Calculations on the (001) surface of rutile VO2 in P42/mnm (4.3 Å film) with r²SCAN yield an electron affinity χ of 5.10 eV.